Simulation summary

the Ca3MgSe4(021) surface (Cmmm) was studied in r2SCAN+rVV10, where its ionization potential equals 5.11 eV.

Within r2SCAN, Au7LaZn5 (Imm2) is found to have a mean atomic volume of 17.5 Å³/atom.